Y3AlC3 (Pmma), r2SCAN structure, axes b < a < c by LAK + Boltzmann transport with a constant mean free path (remark: not checked against measurements; without dispersion, so weakly bound layers or chains may lie too far apart) -> transverse ordinary magnetoresistance Δρ/ρ$_{0}$ (three-axis mean, B × mean free path = 100 T·nm) 0.77 %, transverse ordinary magnetoresistance Δρ/ρ$_{0}$ (three-axis mean, B × mean free path = 1000 T·nm) 34 %, ordinary (orbital) longitudinal magnetoresistance averaged over three axes at a field–mean-free-path product of 100 T nm 0.26 %, ordinary (orbital) longitudinal magnetoresistance averaged over three axes at a field–mean-free-path product of 1000 T nm 6.3 %
copper germanium sulphide (Imm2), r²SCAN geometry, a < c < b setting by PBEsol + Boltzmann transport with a constant mean free path (remark: not checked against measurements; its Fermi surface is small, so slight doping could change this greatly; it has a gap, or nearly one, in some functional, so may be no metal) -> transverse ordinary magnetoresistance Δρ/ρ$_{0}$ (three-axis mean, B × mean free path = 100 T·nm) 2.7 %, transverse ordinary magnetoresistance Δρ/ρ$_{0}$ (three-axis mean, B × mean free path = 1000 T·nm) 120 %, ordinary (orbital) longitudinal magnetoresistance averaged over three axes at a field–mean-free-path product of 100 T nm 0.38 %, ordinary (orbital) longitudinal magnetoresistance averaged over three axes at a field–mean-free-path product of 1000 T nm 4.5 %